According to rev-vdW-DF2, the NHNH/Ir(111) adsorption system has a shortest bond from adsorbate N to surface Ir of 1.98 Å, a N-H bond length within the adsorbate of 1.03 Å and a N-N bond length within the adsorbate of 1.30 Å.

According to r²SCAN+rVV10//rev-vdW-DF2, AlI3/CoAl(110) with mixed Al/Co termination (remark: the same calculation in rev-vdW-DF2 missed its lab check; an adsorbate has partly split; the slab's lower magnetic state isn't used) has an adsorption energy (negative if bound) of -3.90 eV and a formation energy (against Al(s), HI(g) and H2(g)) of -6.74 eV.

According to HSE06 on r²SCAN geometries, an O atom (bonded to 1 In, 1 Ga and 1 Zn; 2.56 Å from the defect) at an O vacancy holding one H (charge +1; as H on metal; the missing O was bonded to 1 Ga and 3 Zn; nearest metals Ga at 1.7 Å, Zn at 2.1 Å, Zn at 2.1 Å, Zn at 2.3 Å and Ga at 3.0 Å) in In-Ga-Zn oxide (amorphous, 1:3:2 metal atomic ratio) (remark: such values missed their lab check; a learned potential made the glass) has a quadrupole coupling C_Q of ¹⁷O of 2.12 MHz.

At the r²SCAN+rVV10 level, the reaction [C2H3O2]* + Mo(cht)(CO)3 → [C2H3O2]Mo(cht)(CO)2* + CO (Mo(cht)(CO)3 = tricarbonyl(cycloheptatriene)molybdenum) at a full inhibitor layer of acetic acid (bound by AcOH → C2H3O2* + ½ H2; 7.4 per nm²), less one molecule per cell, on bare (110) face of tungsten (in-plane cell area 1.48 nm²) (remark: not checked against measurements) shows a reaction energy (from the separated reactants to the adsorbed products) of 1.54 eV and a reaction energy (from the separated reactants to the separated products) of 1.67 eV.

At the ωB97M-V//r²SCAN+rVV10 level, the reaction O-H* + Zr(NMe2)4 → O-Zr(NMe2)3* + HNMe2 (Zr(NMe2)4 = tetrakis(dimethylamido)zirconium) at a full inhibitor layer of acetic acid (bound by AcOH + OH* → C2H3O2* + H2O; 3.4 per nm²), less one molecule per cell, on a-SiO2 with a surface OH coverage of 4.1 per nm² (in-plane cell area 1.45 nm²) (remark: not checked against measurements; from a constrained structure, not a true saddle; one patch of a glass that a learned potential made; the slab has a lower form) shows a transition-state energy (relative to the separated reactants) of -0.91 eV and an activation barrier (from the adsorbed state) of 0.17 eV.

According to scalar-relativistic r²SCAN, a neutral Ti atom interacting with a neutral Sb atom in vacuum (lowest electronic state found, classical scattering, repulsive part of the potential, vs. center-of-mass energy) (remark: not checked against measurements) has a momentum-transfer cross section (at 100 eV) of 4.67 Å², a momentum-transfer cross section (at 300 eV) of 2.83 Å², a momentum-transfer cross section (at 1000 eV) of 1.45 Å² and a momentum-transfer cross section (at 3000 eV) of 0.742 Å².

According to DFT (r2SCAN), the fcc-Al0.833Zn0.167 random alloy has a lattice constant a of 3.980 Å, a mean Al-Al bond length of 2.818 Å, a mean Al-Zn bond length of 2.805 Å and a mean Zn-Zn bond length of 2.806 Å.

At the hybrid DFT (HSE06) level, substitutional S on the Sn site in a freestanding puckered SnS monolayer (remark: the same atoms are lower as another defect; one charge is never the lowest in HSE06 (negative U); an unsure charge correction; such values missed their lab check) shows a transition level above valence band (-1/-2) of 1.03 eV, a transition level below conduction band (-1/-2) of 1.20 eV and a transition level relative to the vacuum level (-1/-2) of -4.18 eV.

At the ωB97X-D3(BJ) level, gaseous Al(CH2tBu)Cl2⁺ (doublet, cation of: dichloro(neopentyl)aluminium) shows a zero-point energy of 4.126 eV.

According to r²SCAN with HSE06 band edges, Cu on Sc's site in cubic Sc2O3 [Ia-3] (on the 8a site with 6 O neighbours at a mean 2.12 Å) (remark: less sure for a partly filled d or f shell; the carriers may be the host's own; a charge may not be stable; the host's gap may be too narrow; this method missed its lab check) has a transition level above valence band (+2/+1) of 0.54 eV and a transition level below conduction band (+2/+1) of 5.16 eV.

According to LC-ωPBE-D3(BJ)/SMD//B3LYP-D4 with no outer waters, the aqueous conversion of [TeO2(HO2)(OH)3]²⁻ (octahedral, singlet, ligand bound by 1 O, protonated at O) to [TeO3(HO2)(OH)]²⁻ (trigonal bipyramidal, singlet, ligand bound by 1 O, protonated at O) (balanced by liquid water; ligand, in any protonation state: peroxide) (remark: not checked against measurements) has a standard Gibbs energy change at 25 °C of 11.0 kJ/mol.

At the r²SCAN on r²SCAN+rVV10 geometries level, one H2O molecule in non-crystalline AlN (remark: not checked against measurements; a learned potential made the glass; for the intact gas, which may also react with the glass) shows a solution energy at the lowest site (from the free gas, negative if bound, median over 5 cells) of 0.94 eV.

According to optB88-vdW//rev-vdW-DF2, the surface reaction H2O(ads) + Br(ads) → HBr(ads) + OH(ads) on Mo(321) (remark: the same calculation in rev-vdW-DF2 missed its lab check) has an activation barrier from the separately adsorbed reactants of 1.12 eV.

At the r²SCAN+rVV10 level, an SnS-type monolayer of GeSe (uniform polarization reversal at fixed lattice) (remark: not checked against measurements; the gap closes away from the polar form, so it's sensitive to the k-mesh) shows a switching barrier of 391.85 meV per 4-atom cell.

At the r²SCAN+rVV10 level, the etch step *CuF + *F → CuF2(g) (the Cu is an adatom, and takes F from the terrace) on (111) surface of copper carrying 1.1 F per nm² on the terrace (0.88 nm² slab cell) (remark: not checked against measurements; the open-shell product is less sure) shows a reaction energy (to the separated products) of 2.84 eV and a desorption energy of the gaseous product of 3.16 eV.

At the r²SCAN on r²SCAN+rVV10 geometries level, a surface O atom (bonded to 2 Al, and to Si of the adsorbate; accepting an H bond from O; 0.2 Å above the adsorbate-free surface's top heavy atom) beside the adsorbed product of the step O-H* + SiHCl3 → O-SiHCl2* + HCl on hydroxylated α-Al2O3(0001) termination with 15.3 μ-OH/nm² (adsorbate coverage of 0.73 per nm²) (remark: the product may have lower forms) shows a Bader charge of O (ground state) of -1.62 e and a Bader charge of O (with the core hole, counting its charge) of -0.93 e.

According to r²SCAN+rVV10, one Ag atom on free-standing monolayer 1H-WSe2 with O in place of one Se of the upper face (remark: not checked against measurements) has a barrier to pass through the sheet from where it lands (from above) of 4.41 eV and a barrier to pass through the sheet from where it lands (from below) of 4.31 eV.

At the transition-state theory on ωB97M-V//r²SCAN+rVV10 level, trichloro(cyclopentadienyl)hafnium adsorbed on a full inhibitor layer of (dimethylamino)trimethylsilane (bound by SiMe3(NMe2) + H* → SiC3H9* + C2H7N; 2.5 per nm²), less one molecule per cell, on amorphous HfO2 with 6.7 OH per nm² (1.19 nm² cell) (remark: not checked against measurements; one patch of a glass that a learned potential made; with estimated vibrations) shows a Arrhenius activation energy of molecular desorption (250 °C) of 1.56 eV, a log10 of the rate constant of molecular desorption in s⁻¹ (150 °C) of 1.4, a log10 of the rate constant of molecular desorption in s⁻¹ (250 °C) of 4.9 and a log10 of the rate constant of molecular desorption in s⁻¹ (350 °C) of 7.3.

At the optB88-vdW//rev-vdW-DF2 level, an adlayer of RuCp on Al-terminated RuAl(100) (slab cell with a surface area of 1.61 nm²) (remark: not checked against measurements; a forced packing, past saturation) shows a mean formation energy per adsorbate (5.0 per nm², against Ru(s), CH4(g) and H2(g)) of 5.70 eV.

According to DFT (r2SCAN), an isolated [110] nanowire with a diameter of 1.26 nm, made of WSi2 (tungsten disilicide) [I4/mmm, No. 139] (42 atoms per unit cell, composition W14Si28, T = 300 K, transport along the wire axis, projected onto atomic spheres) (remark: magnetic here, unlike the bulk, perhaps spuriously; functionals differ widely on its moments; its moments gain little, and may vanish with more k-points; the k-mesh may miscount a channel) has a share of the ballistic conductance (on the undercoordinated atoms) of 81.0 %.

According to rev-vdW-DF2//r²SCAN+rVV10, SiH2(NHtBu)2 adsorbed on fluorinated wurtzite ZnO(10-10), with 11.9 F per nm² (adsorbed without dissociation, 0.50/nm²) (remark: not checked against measurements; the surface is metastable, as it has a lower form; a bond of the surface opens) has an adsorption energy (negative if bound) of -1.35 eV.

According to r²SCAN+rVV10, a single Ru adatom on Ta(110) with 0.25 ML Ag substituted into the top layer (remark: the added element's arrangement is assumed) has an energy change on exchange with a surface atom of -1.685 eV.

At the HSE06+D3(BJ) level, H_i near the a-HfO2/1L-WSe2 interface (0.3 Å into the monolayer WSe2 from interface 1, bonded to 1 O at charge +1, bonded to 1 Hf at charge -1) (remark: one site in one model; its depth differs with its charge) shows a net spin moment (charge state -1) of 0.00 μB, a length of the H atom's shortest bond, to Hf (charge state -1) of 1.869 Å and an intrinsic atomic orbital (IAO) charge of the H atom (charge state -1) of -0.34 e.

According to DFT (LDA), rutile TiO2 with 2 Y for Ti and 1 O vacancy in 8 formula units (lowest arrangement found, (101) film clamped to the lattice of RuO2, space group P1, the ideal rutile cell's axes, single domain at 0 K and fixed strain) (remark: the same calculation in r2SCAN+rVV10 missed its lab check; the rutile cell is partly reconstructed; the cell is polar, so this may be a frozen ferroelectric's response; undoped rutile TiO2 comes out much too soft) has a mean static permittivity of 37.6, a static permittivity normal to the film of 44.0, a static permittivity along a of 31.9, a static permittivity along b of 29.1 and a static permittivity along c of 51.8.

At the PBE0-D3(BJ)//ωB97X-D3(BJ) level, the capture of a free electron by vapor-phase HfCl(OH)2 with dissociation to HfCl(OH)⁻ + OH (remark: not checked against measurements) shows a thermochemical threshold energy at 0 K of 4.78 eV.

At the ωB97M-V/SMD//B3LYP-D4 level, Si–O bond cleavage in Si(OH)3-OSiH3 (SiO2 cluster model) by HF with H3PO4 in aqueous solution (with 3 extra water molecules treated explicitly, 1 mol L⁻¹ preassembled etchant, via an associative pathway) (remark: this method missed its lab check) shows an electronic energy of the product complex relative to the separated reactants of -48.7 kJ/mol.

At the DFT (r2SCAN) level, an O atom (neighbours Ga at 1.84 Å (which has 4 O), Ga at 1.86 Å (4 O), In at 2.17 Å (5 O)) in amorphous In-Ga mixed oxide with a molar In-to-Ga ratio of 1:1 (defect-free, melt-quenched sample 3) (remark: not checked against measurements; a learned potential made the glass) shows an initial-state O 1s binding-energy shift (relative to its element's mean in the defect-free film) of 0.05 eV.

At the r²SCAN+rVV10 level, a free-standing Hf0.5Zr0.5O2 slab (parent phase: polar orthorhombic Pca21, orientation: (001), cation layers: 2) (spontaneous polarization along c, Hf and Zr on alternating atomic planes, 1 F⁻ per 26 Å² added at the positive surface with an equal number of O exchanged for F at the negative one) (remark: not checked against measurements; it may have no barrier to the lower form; only metastable) shows an effective coordination number in cation layer 1 (counted from the polarization's positive face) of 5.0 and an effective coordination number in cation layer 2 (counted from the polarization's positive face) of 5.8.

At the r²SCAN-D4/SMD//B3LYP-D4 with no outer waters level, the aqueous half-reaction [MoOF5(OH)]²⁻ + H⁺ + e⁻ ⇌ [MoOF5]²⁻ + H2O (remark: the same calculation in ωB97M-V/SMD missed its lab check; the method's mean absolute error on like measurements is 0.26 V) shows a standard reduction potential vs SHE of 0.87 V.

According to ωB97X-D3(BJ), gaseous TiHCl2 (name: dichlorohydridotitanium) has a Hirshfeld charge on the Ti atom of 0.51 e, a Hirshfeld charge on the H atom of -0.15 e, a Hirshfeld charge on each Cl atom of -0.18 e, a Hirshfeld spin population on the Ti atom of 1.01, a Hirshfeld spin population on the H atom of -0.02 and a Hirshfeld spin population on each Cl atom of 0.00.

According to scalar-relativistic r²SCAN, an isolated pair of neutral F and Si atoms (lowest electronic state found, the interaction energy over the bare nuclei's repulsion) (remark: not checked against measurements) has a screening function (0.8 Å apart) of 0.0325, a screening function (0.9 Å apart) of 0.0190, a screening function (1 Å apart) of 0.00994, a screening function (1.1 Å apart) of 0.00396, a screening function (1.2 Å apart) of 7.21e-05 and a screening function (1.3 Å apart) of -0.00241.

According to r²SCAN+rVV10, the band of the antisymmetric deformation of CH3 bonded to Si (6 modes per cell) at the reacting site after the step C-H* + SiMe3(NMe2) → C-SiMe3* + HNMe2 on diamond(111) with each topmost C atom bonded to one H atom (0.9 nm² per periodic cell) (remark: the product may have lower forms) has a harmonic wavenumber of the band's lowest mode of 1444 cm-1 and a harmonic wavenumber of the band's highest mode of 1470 cm-1.